Q: What does ωB97X-D3(BJ) give for gaseous SeO(OH)⁺ (singlet, cation of: hydroxooxoselenium)?
A: The harmonic vibrational frequency of mode 1 of 6 (ascending order) is 342 1/cm, the harmonic vibrational frequency of mode 2 of 6 (ascending order) is 561 1/cm, the harmonic vibrational frequency of mode 3 of 6 (ascending order) is 843 1/cm, the harmonic vibrational frequency of mode 4 of 6 (ascending order) is 979 1/cm, the harmonic vibrational frequency of mode 5 of 6 (ascending order) is 1145 1/cm and the harmonic vibrational frequency of mode 6 of 6 (ascending order) is 3645 1/cm.

Q: What does HSE06 (partly with r²SCAN force constants) + T-matrix and Boltzmann transport give for Mo on C's site in C [Fd-3m] (charge +1, 1 unpaired electron, no free-carrier scattering, 1e20 defects/cm³) (remark: the same calculation in r2SCAN missed its lab check on dopants that give free carriers; leaves out scattering by the defect's spin or reorientation; rough, as its electronic state depends on the k-points)?
A: The average inverse relaxation time for phonon-defect scattering at 4 THz (force-constant change ΔK only) is 30 ns⁻¹, the average inverse relaxation time for phonon-defect scattering at 6 THz (force-constant change ΔK only) is 470 ns⁻¹, the average inverse relaxation time for phonon-defect scattering at 8 THz (force-constant change ΔK only) is 95 ns⁻¹, the average inverse relaxation time for phonon-defect scattering at 12 THz (force-constant change ΔK only) is 180 ns⁻¹, the average inverse relaxation time for phonon-defect scattering at 16 THz (force-constant change ΔK only) is 210 ns⁻¹ and the average inverse relaxation time for phonon-defect scattering at 24 THz (force-constant change ΔK only) is 130 ns⁻¹.

Task: estimate the r²SCAN+rVV10 result for the reaction Si-C + H2O → Si-OH + H-C of one molecule with one Si-C bond in SiOCN glass (H atomic fraction 11%, model stoichiometry Si40O40N18C10H14) (one site picked for a low-lying TS, d(Si–C) = 1.98 Å, attacked Si bound to 3 O + 1 C, leaving C to 2 H + 2 Si, ∠Si–C–X = 101°, 102°, 140°) (remark: not checked against measurements; the glass is a bond-switching model).
Answer: energy of the pre-reaction complex relative to the gas-phase molecule and the bare glass 0.10 eV

Q: What does r²SCAN give for F at the Mo(001)/TiN(001) coincidence interface (substituting at the most open Mo lattice site, areal density one solute per 0.79 nm², 8:9 cell matching, rotation angle 45°, TiN in-plane strains of -0.7% and -0.7%) (remark: not checked against measurements; an idealized interface, with no sites tried inside the TiN)?
A: The impurity segregation energy with respect to the substitutional position in bulk Mo (negative = attractive) is -1.73 eV.

Q: What does r²SCAN give for an In atom (neighbours O at 2.07, 2.09, 2.19, 2.20 and 2.21 Å; nearest metal In at 3.23 Å; 2.36 Å from the defect) at an O vacancy (charge +2; the missing O was bonded to 1 In, 2 Ga and 1 Zn; nearest metals Ga at 2.3 Å, In at 2.4 Å, Ga at 2.5 Å, Ga at 2.8 Å and Zn at 2.9 Å) in amorphous InGaZnO4 (remark: such values missed their lab check, which had only other elements; a learned potential made the glass)?
A: The C_Q(¹¹⁵In) is 296 MHz and the EFG asymmetry parameter η is 0.22.

Task: estimate the r²SCAN+rVV10 result for NO on hydroxylated h-La2O3(0001) (10.0 OH/nm²) (0.83 intact molecules per nm²) (remark: not checked against measurements; one of several forms of this termination; the surface is metastable, as it has a lower form).
Answer: electronic adsorption energy ΔE_ads, exothermic negative -0.42 eV

Q: What does HSE06-D3(BJ)//r²SCAN+rVV10 give for the reaction SiH4(g) → SiH3* + H* (dissociative adsorption) at the two atoms of one dimer (bare Si and bare Si) on clean silicon (001) 2×1 surface with one tin atom just beneath the site (2.36 nm² surface cell) (remark: r2SCAN+rVV10 missed its lab check on barriers)?
A: The barrier height referenced to the adsorbed state is 0.23 eV, the E_TS relative to separated reactants is -0.23 eV and the activation energy of the reverse reaction is 2.08 eV.

Q: What does ωB97X-D3(BJ) give for gaseous Mo(PH3) (name: (phosphine)molybdenum) (remark: a species has a lower, rearranged form)?
A: The Hirshfeld partial charge on molybdenum is -0.12 e, the sum of Hirshfeld atomic charges over the phosphine ligand is 0.12 e, the Hirshfeld spin population ρ_spin(Mo) is 5.70 and the Hirshfeld fragment spin of the phosphane ligand is 0.30.

Task: estimate the transition-state theory on ωB97M-V//r²SCAN+rVV10 result for a full inhibitor layer of diethyl disulfide (bound by Et2S2 → Et2S2*) on amorphous HfO2 with 6.7 OH per nm² (1.19 nm² cell, 0.8 molecules per nm²) (remark: r2SCAN+rVV10 missed its lab check on layers' densities and losses; one more molecule would fit; one patch of a glass that a learned potential made; this layer may not form).
Answer: log10(k_des/s⁻¹) for molecular desorption at 150 °C 2.7, log10(k_des/s⁻¹) for molecular desorption at 250 °C 5.5, log10(k_des/s⁻¹) for molecular desorption at 350 °C 7.4 and log10(k_des/s⁻¹) for molecular desorption at 450 °C 8.7

Task: estimate the r²SCAN+rVV10 result for rutile TiO2 with 1 Ti replaced by Zr in a supercell of 8 formula units ((101) film coherently strained to MoO2, space group P1) (remark: not checked against measurements; for one orientation of the dopants).
Answer: average bond length at the Ti sites 1.953 angstrom, minimum bond length around Ti 1.842 angstrom, effective coordination number (ECN) of titanium 5.4, maximum displacement of titanium atoms from their ideal sites 0.23 angstrom, average bond length at the Zr sites 2.094 angstrom and minimum bond length around Zr 2.057 angstrom

Q: What does RPBE give for Ge [Fd-3m] (in tension along [111], other stresses relaxed) (remark: the same calculation in r2SCAN missed its lab check)?
A: The theoretical tensile strength, taken at the first true-stress peak is 10.9 GPa.

Task: estimate the PBEsol + Landauer transport result for P at the (10-12)[1-210] symmetric tilt grain boundary in hcp Ru (replacing Ru, 1.46 solute atoms per nm²) (remark: the same calculation in r2SCAN missed its lab check on pure metals' clean boundaries; may not be converged).
Answer: increase in resistance-area product over the clean boundary 0.003 fΩ m², areal resistance 0.547 fΩ m², mean electron reflection probability 48.7 % and specific Landauer conductance (per unit area) 0.8900 ×10¹⁵ S/m²

Task: estimate the GGA-PBEsol result for tetragonal (P42/nmc) Hf0.5Zr0.5O2 with Mo on 12.5% of the cation sites and compensating vacancies on 6.25% of the cation sites (stress-free, one quasi-random Zr14Hf12Mo4O64 cell) (remark: not checked against measurements; the tetragonal cell is distorted, and is tetragonal only on average).
Answer: pseudocubic lattice parameter, shortest axis 5.062 angstrom, intermediate axis length of the pseudocubic unit cell 5.066 angstrom and longest pseudocubic axis 5.249 angstrom

Task: estimate the harmonic transition-state theory on optB88-vdW//rev-vdW-DF2 result for decomposition of adsorbed RhCl(PF3) to adsorbed RhCl and adsorbed PF3 on the Rh(211) surface (remark: the same calculation in rev-vdW-DF2 missed its lab check on barriers).
Answer: log10(k_1/s⁻¹), forward step, T = 200 °C 8.5, log10(k_1/s⁻¹), forward step, T = 300 °C 9.1, log10(k_1/s⁻¹), forward step, T = 400 °C 9.6 and log10 of the backward rate constant in site⁻¹ s⁻¹ at 300 °C and unit coverages 7.8

Task: estimate the RPBE result for S on the Ni sublattice at the Σ5 (210)[001] symmetric tilt GB of NiSi2 with the fluorite structure (areal solute density 1/1.30 nm⁻²) (remark: not checked against measurements; the cut leaves faces that lie above the crystal's plain ones).
Answer: solute-induced change in the work of separation per solute atom in the Rice-Wang model, solute staying where cleavage leaves it (negative = embrittling) -1.36 eV

Task: estimate the r²SCAN+rVV10 result for a surface Co atom (bonded to 9 Co, and to O of the adsorbate; 0.1 Å above the adsorbate-free surface's top heavy atom; one of 2 alike) beside intact adsorbed acetic acid on uncovered (0001) face of cobalt (surface concentration Γ = 1.19 nm⁻²).
Answer: minimum Co–Co bond length 2.43 angstrom, maximum bond distance r_max(Co–Co) 2.55 angstrom and cobalt–oxygen bond distance to the adsorbate 2.15 angstrom